r2SCAN with HSE06 band edges + a hydrogenic model with r2SCAN's band mass run on 4H-SiC (P6₃mc, No. 186), silver interstitial defect, under the most favourable growth conditions for the dopant, Δμ_Ag = 0 eV relative to the elemental phase (remark: a lower state may be missing; not checked against measurements) finished: formation energy in the 0 charge state with the Fermi level at the valence band maximum = 11.30 eV